Calculated properties

Crystal  Symmetry  Theory  Result
ZnPdAu$_{6}$  I4/mmm  r2SCAN meta-GGA  calculated band gap 0.0 eV
BaAg$_{2}$SiSe$_{4}$  I-42m  PET-OMAD-S (machine-learned potential)  heat of formation -0.8 eV atom⁻¹